Compound, Case, Functional, Remark, Adsorption energy before reaction (negative if bound) [eV], Reaction energy (from the separated reactants to the separated products) [eV], "Reaction energy (from the separated reactants to the separated products, at the best site found) [eV]", "Reaction energy (from the separated reactants to the adsorbed products, before desorption) [eV]", Desorption energy of the gaseous product [eV]
α-cristobalite SiO2(101) at a hydroxyl coverage of 4.9 nm⁻² (one OH per silanol Si), "reaction O-TaCl4* + H2 → O-TaHCl3* + HCl (co-reactant's ligand exchange; following O-H* + TaCl5 → O-TaCl4* + HCl; the grafted Ta is bonded to one O and one OH of the surface), 1.63 nm² supercell", r2SCAN+rVV10, not checked against measurements, -0.08, 1.47, 1.29, 1.18, 0.30